Simulation summary

1. BiBr2Cl (space group C2/m): r²SCAN+rVV10 mean phonon frequency 102 cm-1, Debye temperature of the mean phonon frequency 196 K, widest phonon gap 11 cm-1, zero point energy 19.0 meV/atom, isochoric specific heat at 298 K 0.240 J/(g K)
2. AgSbS2 (silver antimony disulfide) (space group Pnma, #62): r²SCAN+rVV10 mean phonon frequency (Ag) 70 cm-1, mean phonon frequency (Sb) 106 cm-1, mean phonon frequency (S) 225 cm-1